Computed values

HSE gives a pair made of a S-on-O substitution and interstitial Cu (S_O–Cu_i) in m-hafnium dioxide (charge 0, spin 1/2, on the O site with 3 Hf at a mean 2.08 Å, about C1 symmetry, nucleus: O with 4 Hf at 2.10 to 2.26 Å and 1 Cu at 2.31 Å, 2.31 Å from the atom with the most spin) (remark: this charge is never the stable one) a p-projected spin magnetization within the atom's PAW sphere of 0.047 electrons.

ωB97M-V//ωB97X-D3(BJ) predicts that the gas-phase formation of SiCl4 and CH4 from SiCl3CH3 and HCl by protonolysis has a Δ_rH(298 K) of -69.5 kJ/mol, a Δ_rG(100 °C, 1 bar) of -62.8 kJ/mol, a Δ_rG(200 °C, 1 bar) of -60.7 kJ/mol, a Δ_rG(300 °C, 1 bar) of -58.4 kJ/mol and a Δ_rG(400 °C, 1 bar) of -55.9 kJ/mol.

BEEF-vdW on rev-vdW-DF2 geometries gives an ordered monolayer of the carboxylic acid C8H8O2 (R-COOH → RCOO* + ½ H2, R = benzyl) on clean aluminum (111) surface (grafting density 4.84 molecules/nm², 2 per simulation cell) (remark: not checked against measurements; a thicker slab binds a little more weakly) a per-molecule reaction energy ΔE_r (from the uncoated surface and gaseous reactant, ΔE_r < 0 favorable) of -1.69 eV.

RPBE//rev-vdW-DF2 gives HMe-amd adsorbed on Ni/Si-terminated NiSi(010) (axes b < a < c) (HMe-amd: N,N'-dimethylacetamidine) (remark: the same calculation in rev-vdW-DF2 missed its lab check) an adsorption energy (negative values indicate binding) of -0.75 eV and a reaction energy to form it from the gases CH4, NH3 and H2 of 4.57 eV.

HSE06 on r²SCAN+rVV10 geometries predicts that layered hexagonal AlN alloyed with In and La (4.17% and 4.17% of the cation sublattice, respectively), flat layers imposed (zero pressure, one Al44In2La2N48 SQS) (remark: not checked against measurements) has a valence band edge relative to the wurtzite VBM, with levels aligned at the anions of 0.77 eV and a LUMO level relative to the wurtzite phase's LUMO, aligned at the anions of 0.13 eV.

LAK on r²SCAN geometries gives a Ga atom (bonded to 4 O; 3.00 Å from the defect) at interstitial H (charge -1; as H on metal; nearest metals Ga at 1.6 Å, Ga at 2.3 Å, Ga at 2.6 Å, Ga at 3.0 Å and Ga at 3.2 Å) in amorphous Ga-Zn-O with Ga:Zn = 5:1 (remark: such values missed their lab check; a learned potential made the glass; usually not the lowest form at this charge) a ⁷¹Ga quadrupolar coupling constant C_Q of 16.7 MHz.

r²SCAN-D4/SMD//B3LYP-D4 with no outer waters gives the aqueous conversion of [Ru(C2HO4)(H2O)5]⁺ (octahedral, singlet, ligand bound by 1 carboxyl O, protonated at carboxyl O) to [Ru(C2HO4)(H2O)4]⁺ (octahedral, singlet, ligand bound by 2 carboxyl O, protonated at carboxyl O) (balanced by liquid water; ligand, in any protonation state: oxalate) (remark: not checked against measurements) a Gibbs energy change under standard-state conditions at 25 °C of -0.2 kJ/mol.

r²SCAN+rVV10 predicts that MoO2Cl2 adsorbed on bare IrO2(110) (coverage 0.83 per nm², intact) (remark: the thin slab distorts; at best metastable, as a reacted form is lower in r2SCAN+rVV10) has a closest bonding distance of adsorbate O to surface Ir of 1.99 Å, a largest-magnitude change in Mo-O bond length on adsorption (signed) of 0.064 Å and a largest-magnitude change in Mo-Cl bond length on adsorption (signed) of -0.026 Å.

LAK + Landauer transport gives O impurity at the bcc W Σ5 (310)[001] symmetric tilt GB (interstitial solute, areal density 6.3 nm⁻²) (remark: the same calculation in r2SCAN missed its lab check on pure metals' clean boundaries; the solute changed the boundary's structure; may not be converged) an impurity-induced excess boundary resistance (resistance × area) of 1.16 fΩ m², a resistance–area product (RA) of 2.45 fΩ m², an average electron reflection coefficient of 65.2 % and a Landauer–Büttiker conductance per unit area of 0.2665 ×10¹⁵ S/m².

r²SCAN on HSE06 geometries gives a Hg-on-Si substitution (HgSi) in low quartz (silicon(IV) oxide) (charge state +1, total spin 3/2, approximate point group C1) (remark: a lower, rearranged state exists; the ground state is unsure) an integrated spin density summed over all Hg sites of 0.11 electrons, an integrated spin density summed over all O sites of 2.91 electrons and an integrated spin density summed over all Si sites of -0.03 electrons.

TASK gives a C dangling bond (backed by three Si, a C adatom over a second-layer C) with added F near the interface of nitrided SiO2 on the polar faces of 4H-SiC (0.4 Å into the amorphous SiO2 from interface 1, the Si face, (0001), of 4H-SiC against nitrided SiO2) (remark: one site in one model; one charge is only metastable; a lower structure may be missing; the same calculation in HSE06 missed its lab check) an ε(+2/0) − E_VBM, 4H-SiC of -0.70 eV and an ε(+1/0) − E_VBM, 4H-SiC of -2.30 eV.

RPBE at r²SCAN's lattice gives a Si-on-Ga substitution (SiGa) in CuAu-type As2GaIn (model alloy with In and Ga in alternate (001) planes (real material mostly random), defect charge +1, D_2d local symmetry) an average Si–As bond length (4 bonds of the defect Si, 64-site supercell, single k-point) of 2.407 Å.

r²SCAN+rVV10//rev-vdW-DF2 predicts that atomic H adsorbed on Si-terminated tetragonal MoSi2(112) precovered with 6.5 I per nm² (1.24 nm² cell) (remark: the same calculation in rev-vdW-DF2 missed its lab check on clean surfaces; the surface itself rearranges; the layer rearranges into a lower form than its reference) has an E_f [reference species: H2(g)] of -0.15 eV and a change in E_ads with respect to the pristine surface (positive = less strongly bound) of 0.48 eV.

DD-RSH-CAM predicts that a Cr-on-B substitution (CrB) in Al7BN8 (Cm) (atomically ordered alloy) (remark: less sure for a partly filled d or f shell; this method missed its lab check) has a trap level E_t − E_v (0/+) of 1.91 eV, a donor ionization energy (0/+) of 3.98 eV, an acceptor ionization energy (-/0) of 3.35 eV and a trap depth E_c − E_t (-/0) of 2.55 eV.

r²SCAN predicts that bismuth at the coincidence-lattice interface of molybdenum (110) with the aluminum-terminated (0001) face of α-phase Al2O3 (one solute atom per 0.77 nm², with Al2O3 strained 2.4% and -3.9% to fit a 11:4 surface-cell match at 7.1° rotation) (remark: this method missed its lab check; an idealized interface, with no sites tried inside the Al2O3; the cell's two interfaces act on each other across the thin layer) has a Rice-Wang change in work of separation per solute atom, solute on the Mo fracture surface (negative if embrittling) of -3.10 eV and a Δ(2γ_int), solute on the Mo fracture surface of -0.64 J m-2.

HSE predicts that Pt on Ti's site in rutile TiO2 (P42/mnm) (charge -1, spin 1/2, about D2h symmetry, nucleus: Ti with 6 O at 1.91 to 2.01 Å, 2.95 Å from the atom with the most spin, mean of 2 alike) (remark: hardly checked against measurements for such a metal; much of the isotropic part may be the PAW potential's error; the orbital term is left out, and may be large) has a smallest-magnitude principal value of the ⁴⁷Ti hyperfine tensor of 0.45 MHz, a ⁴⁷Ti hyperfine matrix eigenvalue with the second-largest absolute value of 1.40 MHz, a principal value of A(⁴⁷Ti) with the largest magnitude of 1.86 MHz and a core-polarization contribution to the ⁴⁷Ti isotropic hyperfine coupling of 1.52 MHz.